DFT results

* amorphous ternary oxide containing indium and gallium in a mole ratio of 1 to 5, Ga atom (bonded to 6 O at 1.94 to 2.15 Å), defect-free, melt-quenched sample 7: LAK on r2SCAN geometries (remark: such values missed their lab check; a learned potential made the glass) NQCC C_Q for Ga-71 10.6 MHz
* amorphous Ga-Zn oxide (Ga:Zn = 5:1), Ga atom (bonded to 5 O; 1.92 Å from the defect) at an O vacancy (charge +2; the missing O was bonded to 3 Ga; nearest metals Ga at 1.9 Å, Ga at 2.2 Å, Ga at 2.3 Å, Ga at 3.0 Å and Ga at 3.5 Å): HSE06 on r2SCAN geometries (remark: such values missed their lab check; a learned potential made the glass; the sign means little, as η is near 1) NQCC C_Q for Ga-71 15.6 MHz